Calculated properties

Formula & Case & Functional & Remark & κ$_{lat}$ at 300 K with the defects modeled as pure mass disorder [W/mK] \\
\hline
4H-SiC & Ir$_\text{C}$, 4H structure, iridium relaxes away from the quasi-cubic carbon site, net charge -1, 1 × 10^20 defects/cm^3, ignoring scattering by free carriers, mean over all directions & HSE06 (partly with r2SCAN force constants) + T-matrix and Boltzmann transport & the same calculation in r2SCAN missed its lab check on dopants that give free carriers; from a small supercell, whose images affect the defect strongly & 136 \\